With HSE06, we obtain for gold replacing hafnium in monoclinic HfO$_{2}$ (lowest-energy configuration for each charge state) (remark: not checked against measurements) an ε(1+/2+) − E$_{v}$ of 0.26 eV, a ∂(ε(+2/+1) − E$_{VBM}$)/∂P of -3 meV/GPa and a d[E$_{C}$ − ε(+2/+1)]/dP of 4 meV/GPa.

Calculations on Mo on In's site in In3AlAs4 (P-43m) (an ordered alloy) with DD-RSH-CAM yield a full width at half maximum of the emission band at 300 K for hole capture at charge 0 of 0.26 eV.

Calculations on the reaction Hf(NMe2)4 → C8H23HfN4* + H* (by C-H scission; Hf(NMe2)4 = tetrakis(dimethylamido)hafnium) at a full inhibitor layer of butanoic acid (bound by nPrCOOH → C4H7O2* + ½ H2; 6.3 per nm²), less one molecule per cell, on clean (0001) surface of ruthenium (1.57 nm² supercell, gas pressure 10 Pa) with transition-state theory on rev-vdW-DF2//r2SCAN+rVV10 (remark: not checked against measurements; a product has no bond to the surface, and might desorb; with estimated vibrations) yield a log10(k_−1/s⁻¹) for the reverse step at 250 °C of 1.6.

Calculations on AlF(ads) on Rh(211) (1.07 nm² of surface per periodic cell) with rev-vdW-DF2 (remark: not checked against measurements; the surface itself rearranges) yield an average E$_{ads}$ at 16.9 adsorbates/nm², negative for exothermic adsorption of -3.30 eV.

Calculations on polar orthorhombic (Pca21) ZrO2 with Ce on 6.25% of the cation sites ((001) film at -1% biaxial strain, one quasi-random Zr30Ce2O64 cell, uniform polarization reversal through the tetragonal structure) with r2SCAN+rVV10 yield a mean anion displacement relative to the cations of 0.572 Å and a path-averaged effective charge of an anion of -2.00 e.

Calculations on a freestanding nanowire (growth direction [110], diameter 0.95 nm) of CuAl$_{2}$ (I4/mcm) (42 atoms/cell, cell formula Al$_{28}$Cu$_{14}$, 300 K, I ∥ wire axis, site-projected within atomic spheres) with r²SCAN yield a ballistic conductance fraction at undercoordinated sites of 71.0 %.

With ωB97M-V/C-PCM//B3LYP-D4, we obtain for the aqueous oxidation of the Si-Si bond of SiH(OH)-SiH2 in the ring SiH(OH)(SiH2)3 (a cluster model of amorphous silicon) by peracetic acid (3 further explicit waters, etchant at 1 mol/L, multistep oxidation) (remark: this method missed its lab check; the change with temperature is unreliable) a base-10 logarithm of the per-bond Eyring rate in s⁻¹ at 80 °C and an etchant concentration of 1 mol L⁻¹ of -0.4.

Calculations on the ligand transfer F* + Hhfac → hfac* + HF, which hands hfac to a top Hf atom (originally bonded to 6 F) on HfF4(100) (1.52 nm² cell) with r2SCAN+rVV10 yield a TS Bader partial charge on the reacting Hf atom of 2.93 e, a TS Bader partial charge on the reacting F atom of -0.72 e and a TS Bader partial charge on the reacting H atom of 0.69 e.

With HSE06 (partly with r2SCAN force constants) + T-matrix and Boltzmann transport, we obtain for Li on C's site in 4H-SiC (P63mc) (4H polytype, quasi-cubic (k) C site, charge +3, Li relaxed off the site, like an interstitial beside a vacancy, no free-carrier scattering, averaged over directions) (remark: the same calculation in r2SCAN missed its lab check on dopants that give free carriers; the defect's scattering is probably a little low; from a small supercell, whose images affect the defect strongly) a κ$_{L}$ at 300 K with 1 × 10¹⁷ defects/cm³ of 469 W/m·K, a lattice component of the thermal conductivity at 300 K with 1 × 10¹⁸ defects per cm³ of 448 W/m·K, a κ$_{lat}$(300 K) at a defect concentration of 1×10¹⁹ cm⁻³ of 348 W/m·K and a lattice contribution to the thermal conductivity at 300 K with 1 × 10²⁰ defects per cm³ of 175 W/m·K.

Calculations on the reaction Mo(CO)6 → Mo(CO)5* + CO* at a full inhibitor layer of benzotriazole (bound by benzotriazole → C6H5N3*; 2.0 per nm²) on clean (110) surface of molybdenum (1.54 nm² supercell, gas pressure 10 Pa) with transition-state theory on r2SCAN+rVV10 (remark: not checked against measurements; a higher saddle may lie on the way; from a constrained structure, not a true saddle; the inhibitors move aside, over an unknown barrier; with estimated vibrations) yield a log10(k_−1/s⁻¹) for the reverse step at 250 °C of 4.8 and a log10 of the forward turnover frequency in s⁻¹ at 250 °C, neglecting the reverse reaction of 4.2.

With PBEsol ΔSCF on r2SCAN geometries, we obtain for rhenium replacing tin in rutile SnO$_{2}$ (charge +3, atom: O with 1 Re at 1.88 Å and 2 Sn at 2.23 Å, 1.9 Å from the defect) (remark: such values missed their lab check; less sure, as charge may have moved towards the hole) a ΔE$_{B}$(O 1s) relative to the perfect crystal of 1.52 eV.

With r2SCAN+rVV10, we obtain for initially clean GaN(10$\bar{1}$0) after adsorption of 12.2 F atoms per nm² (simulation cell with a 0.99 nm² cross-section parallel to the surface) (remark: a rebuilt layer, which a real surface needn't reach) a mean net atomic charge (Bader) of added F with 2 Ga neighbors of -0.78 e and a r(F-Ga), average bond length for added F atoms bonded to 2 Ga of 1.930 Å.

With r2SCAN+rVV10, we obtain for layered hexagonal (held flat) AlN with Ca on 8.33% of the cation sites and Si on 8.33% of the cation sites (clamped to the wurtzite phase's (0001) plane at -1% biaxial strain, one quasi-random Al40Ca4Si4N48 cell) (remark: the same calculation in HSE06 missed its lab check) a computed band-gap energy (counting any defect levels) of 3.58 eV.

Calculations on InF$_{3}$ + CH$_{3}$ → InF$_{2}$ + CH$_{3}$F (abstraction, gas phase) with transition-state theory with Eckart tunneling on ωB97M-V//ωB97X-D3(BJ) yield a high-pressure-limit log₁₀(reaction efficiency per collision) at 100 °C of -11.8, a high-pressure-limit log₁₀(reaction efficiency per collision) at 200 °C of -9.9, a high-pressure-limit log₁₀(reaction efficiency per collision) at 300 °C of -8.6 and a high-pressure-limit log₁₀(reaction efficiency per collision) at 400 °C of -7.7.

Calculations on a surface O atom (bonded to H and Zn; accepting 2 H bonds from O; level with the surface's top heavy atom; one of 4 alike) of hydroxylated wurtzite ZnO(10-10), with 3.0 terminal OH, 3.0 bridging OH and 3.0 H2O per nm² with r2SCAN ΔSCF on r2SCAN+rVV10 geometries yield an O 1s binding energy (referenced to the vacuum level, calibrated to one measured line) of 536.17 eV, a ΔBE(O 1s) vs. the substrate peak of 1.22 eV, an initial-state O 1s chemical shift referenced to the substrate signal of -0.20 eV and a final-state component of the O 1s CLS (referenced to the substrate line) of 1.42 eV.

With PBEsol with a finer k-mesh on r2SCAN+rVV10 geometries, we obtain for a shorted capacitor of wurtzite Ga0.67Sc0.33N (0001) between N-ended TiN(111) electrodes (8 cation planes thick, ordered alloy with zigzag chains of the rarer cation, rock-salt TiN strained to fit the film, abrupt single-domain model) (remark: the same calculation in r2SCAN+rVV10 missed its lab check; includes any change in the interface's bonding) an electron barrier with polarization pointing away from the electrode minus that with it pointing toward the electrode of 0.56 eV.

With r2SCAN+rVV10, we obtain for one Kr atom in low-density amorphous SiO$_{2}$ (diffusion bottleneck of a single cell, in an Si8O8 ring, centered 2.72 Å from the closest atom of the guest-free glass, closest contact d(Kr–O) = 2.95 Å) (remark: not checked against measurements; the glass is a bond-switching model) an activation energy of permeability (peak of the lowest-barrier path across the glass, gas-phase reference) of 0.12 eV, a migration barrier from the lowest-energy site to the highest saddle point on the most favorable path through the glass of 0.45 eV and a zero-point contribution to the permeation barrier of 0.01 eV.

Calculations on the gas-phase dissociative electron attachment e⁻ + IrMeF3 → IrMeF2 + F⁻ with PBE0-D3(BJ)//ωB97X-D3(BJ) (remark: not checked against measurements; a ground state's spin is unsure) yield a thermochemical reaction threshold ΔE(0 K) of -0.45 eV.

Calculations on the reaction 5 Al(C2H5)3(g) + TaBr5(g) → Ta(s) + 5 Al(C2H5)2Br(g) + 5/2 C2H4(g) + 5/2 C2H6(g) with r2SCAN+rVV10//rev-vdW-DF2 (remark: this method missed its lab check, putting depositions too far uphill) yield a reaction energy without zero-point or thermal corrections of -1.71 eV, a reaction free energy at 200 °C with each gas at 1 bar of -4.34 eV, a reaction free energy at 300 °C with each gas at 1 bar of -4.87 eV and a reaction free energy at 400 °C with each gas at 1 bar of -5.38 eV.

With HSE06, we obtain for interstitial hydrogen in corundum (Al$_{2}$O$_{3}$) (N↑ − N↓ equivalent to 0 μB at q = +1 and 1 μB at q = 0) (remark: one charge is never the lowest (negative U); such energies were too low in their lab check) an E$_{abs}$ for electron photoemission to the conduction band from q = 0 (vertical) of 6.25 eV and a photon energy of vertical emission on hole capture at charge 0, if radiative of 1.86 eV.

With detailed balance with unit sticking on rev-vdW-DF2, we obtain for WO$_{2}$I$_{2}$ on the (110) surface of tungsten (remark: this method missed its lab check on binding energies; some starts fell apart, so it may be short-lived) a log10(k$_{d}$/s⁻¹) for desorption at 200 °C of -38.4, a log10(k$_{d}$/s⁻¹) for desorption at 300 °C of -28.5 and a log10(k$_{d}$/s⁻¹) for desorption at 400 °C of -21.6.

Calculations on the loss of Br⁻ from IrBr(CO)$_{2}$ on gas-phase electron attachment to leave neutral Ir(CO)$_{2}$ with ωB97M-V//ωB97X-D3(BJ) (remark: not checked against measurements) yield a thermochemical reaction threshold ΔE(0 K) of -0.06 eV.

With B2GP-PLYP-D3(BJ)//ωB97X-D3(BJ), we obtain for the gas-phase dissociative ionization e⁻ + GeF3(NH2) → GeF2(NH2)⁺ + F + 2 e⁻ (remark: not checked against measurements) a thermochemical reaction threshold ΔE(0 K) of 13.82 eV.

With CCSD(T)//PBE0-D3(BJ), we obtain for the gas-phase reaction PtCl2(tmeda) → PtCl(tmeda) + Cl (tmeda: tetramethylethylenediamine) (remark: not checked against measurements) a BDE_298 of 391.0 kJ mol⁻¹.

Calculations on the gas-phase protolysis Ru(EtCp)2 + HCl → Ru(EtCp)Cl + EtCpH (EtCpH: 1-ethylcyclopentadiene) with ωB97M-V//ωB97X-D3(BJ) (remark: this method missed its lab check on activation energies; the saddle lies below the separated products) yield an enthalpy of the singlet transition state relative to the separated reactants at 298 K of 134.1 kJ mol⁻¹.

With LDA, we obtain for Sr-doped m-Hf$_{0.5}$Zr$_{0.5}$O$_{2}$ (P21/c), 3.12 cat% Sr, with 1.56% compensating O vacancies (+2% biaxial strain relative to the polar phase's (001) plane, lowest-energy orientation for this phase, one Zr$_{16}$Hf$_{15}$SrO$_{63}$ SQS cell) (remark: not checked against measurements) an ε$_{r}$^S (static, mean) of 18.4, a strain-clamped static permittivity along the film normal, with both the long axis and the twofold axis in the plane of the film of 20.8, a one third of the trace of the optical dielectric tensor of 5.06, a lowest principal static dielectric constant at constant strain of 15.6, an ε$_{2}$^S (static, ε$_{1}$^S ≤ ε$_{2}$^S ≤ ε$_{3}$^S, principal values) of 18.8 and a highest principal static k value at fixed strain of 20.8.

With RPBE, we obtain for P at the Ru(0001)/TiN(111) coincidence interface with N-terminated TiN (one solute per 1.01 nm² of interface, lattice-matched at 16:13 surface cells with a 13.9° twist, mismatch strain of 0.3% and 0.3% taken up by TiN) (remark: not checked against measurements; an idealized interface, with no sites tried inside the TiN) a segregation energy at the preferred site with respect to the substitutional position in bulk Ru (negative = exothermic) of -0.82 eV.

Calculations on the aqueous scission of the silicon–oxygen bond in Si(OSiH$_{3}$)$_{3}$-OSiH$_{3}$ (a molecular model for SiO$_{2}$) by HF in the presence of H$_{3}$O⁺ (3 additional explicit water molecules, 1 M preassociated etchant, associative pathway) with ωB97M-V/SMD//B3LYP-D4 (remark: this method missed its lab check) yield a gas-phase electronic contribution to the activation free energy at 25 °C of -1.9 kJ mol⁻¹, a solvation part of ΔG$_{act}$ (continuum model, T = 25 °C) of -5.8 kJ mol⁻¹, a contribution of the zero-point energy change to the free energy of activation at 25 °C of 14.2 kJ mol⁻¹, a ΔH$_{therm}$ contribution to ΔG‡(25 °C) of -3.9 kJ mol⁻¹ and an entropic barrier −TΔS‡ at 25 °C of 71.4 kJ mol⁻¹.

With r2SCAN+rVV10, we obtain for wurtzite Al0.75Sc0.25N with Y on 16.7% of the cation sites ((0001) film at -3% biaxial strain, one quasi-random Al28Sc12Y8N48 cell) (remark: not checked against measurements) a lattice constant a of 3.251 Å and a c lattice parameter of 5.247 Å.

With optB88-vdW//r2SCAN+rVV10, we obtain for the reaction O-H* + Ru(tmm)(CO)3 → O-Ru(CO)3(tmm·H)* (Ru(tmm)(CO)3 = tricarbonyl(trimethylenemethane)ruthenium) at a full inhibitor layer of bis(dimethylamino)dimethylsilane (bound by SiMe2(NMe2)2 + H* → SiC4H12N* + C2H7N; 3.1 per nm²), less one molecule per cell, on amorphous Ta$_{2}$O$_{5}$ film surface with an areal OH density of 4.7/nm² (cell footprint 1.27 nm²) (remark: not checked against measurements; one patch of a glass that a learned potential made; the slab has a lower form) an adsorbed-product state energy with respect to the isolated reactants of -0.47 eV.

Calculations on a vacancy of O in rutile GeO2 (P42/mnm) (charge +1, spin 1/2, about C2v symmetry, nucleus: Ge with 6 O at 1.87 to 1.95 Å, 3.41 Å from the atom with the most spin) with HSE06 (remark: this charge is never the stable one; the isotropic part lacks core polarization) yield an isotropic hyperfine coupling A$_{iso}$ of the ⁷³Ge nucleus of -33.8 MHz and a uniaxial part (A∥ − A$_{iso}$)/2 of the Ge-73 hyperfine tensor of -1.35 MHz.

Calculations on the reaction RuO4 → RuO3* + O* (with further changes of bonds, opening one of the surface's Si-Si bonds, with one of its O inserted into a bond of the surface) on Si(100)-(2×1), with one H on each dimer atom (1.18 nm² cell) with r2SCAN+rVV10 (remark: a structure isn't fully relaxed; an unconfirmed saddle; other bonds change too) yield a Ru–Si separation at the saddle point for the bond that forms of 2.43 Å, an O–Si separation at the saddle point for the bond that forms of 1.62 Å, a Ru–O separation at the saddle point for the bond that breaks of 2.90 Å, a Si-Si distance at the transition state, for a bond that the reaction breaks of 3.13 Å and a lower bound on the imaginary frequency of the transition state of 24 cm-1.